r2SCAN predicts that monoclinic Y₅IrRhO₁₂ (C2, no. 5) (remark: doubtful) has an E_mix (ref. Y₅Ir₂O₁₂ and Y₅Rh₂O₁₂, both C2/m) of -8.860 meV atom⁻¹.